{"formula": "GeAs3", "sg": "R-3m, No. 166", "xc": "r2SCAN", "mean atomic volume [Å^3/atom]": 24.5}